Computed values

HfAl₃ (hafnium trialuminide) [Fmmm, no. 69] by DFT-r2SCAN (remark: doubtful) => length of lattice vector c 17.04 Å
Co (cobalt) [Fm-3m, no. 225] by PW91 => magnetic moment 1.61 Bohr magnetons per atom [measured: saturation moment per atom = 1.7 μB (close-packed cubic)]